First-principles data

According to rev-vdW-DF2, the reaction H2* → 2 H* on Rh(111) precovered with 2.5 Me-amd per nm² (1.57 nm² cell, Me-amd: N,N'-dimethylacetamidinate) has a length of the breaking H-H bond at the TS of 1.12 Å, an imaginary frequency of the transition state (magnitude, rigid slab) of 633 cm^-1 and a q_Bader(ads) at the TS of -0.03 e.